Compound	Space group	Case	Method	Remark	IP [eV]	experiment
ErTaO4	I-4m2	(100) surface, 8.0 Å film	GGA-PBEsol	-	6.0	-
Ag2CO3	P21/m	(001) surface, 5.0 Å film	r²SCAN	-	6.0	-
trigonal In₃As₂Sb	P3m1, no. 156	(112̄0) surface, 6.6 Å film	HSE	-	5.2	-
InN (indium nitride)	-	(101̄0) surface, 12.4 Å film	r²SCAN	-	5.2	-
rhombohedral ordered Mg₀.₂Zn₀.₈Te	R3m, no. 160	(112̄0) surface, 6.5 Å film	r²SCAN	-	5.5	-
rhombohedral ordered Hg₀.₅Zn₀.₅Se₀.₅Te₀.₅	R3m, no. 160	(112̄0) surface, 8.6 Å film	DFT-LDA	-	5.5	-
rhombohedral ordered Hf₀.₅Zr₀.₅NI	R3m, no. 160	sheet, 3 layers	r2SCAN+rVV10	doubtful	5.1	-
α-quartz silica	-	(0001) surface, 9.2 Å film	PBE0@PBE	-	10.2	SiO2 (amorphous): ionisation energy = 9.4 eV
BiSbTe₃	-	Se_Te defect (next to 2 Bi and 1 Sb) in a sheet, 1 in 12	optB88-vdW	doubtful	5.6	-
trigonal SnGeSi₄	P3m1, no. 156	(112̄0) surface, 6.1 Å film, hydrogen-capped	r²SCAN	-	4.9	-
trigonal Cs₂PtC₂	P3̄m1, no. 164	(112̄0) surface, 11.5 Å film	LAK	-	1.8	-
monoclinic BaNCSCl	P2₁/m, no. 11	(010) surface, 9.2 Å film	PBE0@PBE	-	6.8	-
rhombohedral AgLiCl₂	R3̄m, no. 166	(101̄0) surface, 5.4 Å film	DFT-LDA	-	6.2	-
ZrNBr	Pmmn	sheet, 2 layers	DFT-LDA	-	6.3	-
2H-WSSe	P63mc	sheet, 2 layers	rev-vdW-DF2	doubtful	4.6	-
GaAs (gallium arsenide)	-	(110) surface, 8.1 Å film	GGA-PBE	-	5.0	ionisation energy = 5.5 eV (zinc blende, single crystal, (110) face, cleaved in UHV)
In3P2Sb	Imm2	(010) surface, 12.9 Å film	GGA-PBE	-	4.6	-
monoclinic Ge₂BiSb₃Te₈	Pm, no. 6	sheet, 1 layer	vdW-DF-cx	doubtful	4.6	-
PbS (lead sulfide)	-	sheet	optB88-vdW	-	4.6	-
antifluorite lithium oxide	-	(111) surface, 16.0 Å film	r²SCAN	-	4.1	-
ordered Sn₀.₇₅Si₀.₂₅SSe	-	sheet	DFT-LDA	doubtful	6.3	-
trigonal ordered Mg₀.₅Zn₀.₅O	P3m1, no. 156	(112̄0) surface, 6.6 Å film	PBE+D3(BJ)	-	5.8	-
NaCl-type lithium iodide	-	(110) surface, 8.4 Å film	LAK	-	6.1	LiI (Fm-3m): ionisation energy = 7.3 eV (photoemission threshold)
orthorhombic ordered Hf₀.₅Zr₀.₅O₂	Pmmn, no. 59	(100) surface, 5.3 Å film	DFT-LDA	-	4.9	-